At the GGA-PBEsol level, w-AlN (biaxial ε∥ = +1.6%, (11-20) plane) shows a strain energy of 6.541 meV per atom and an average in-plane normal stress (+ tensile, − compressive) of 6.353 GPa.